{"compound": "Si DB backed by three N atoms near the interface of Si3N4 with the polar faces of Al0.25Ga0.75N", "system": "5.1 Å into the amorphous Si3N4 from interface 2, the N face, (000-1), of Al0.25Ga0.75N against Si3N4, total charge 0, reaction: among the atoms of Si-H + NH3, a step that breaks Si-H, Si-H and N-H and forms Si-H, Si-H and H-N", "method": "HSE06 hybrid DFT", "remark": "one path at one site in one model; a more direct path may be much lower; not checked against measurements", "transition-state energy relative to the isolated neutral passivated site and gas-phase NH3 [eV]": 2.56}